## GdMnSc22Te12Se24 [Pmm2], (010) surface
r²SCAN+rVV10 results
surface formation energy: 0.5 J m-2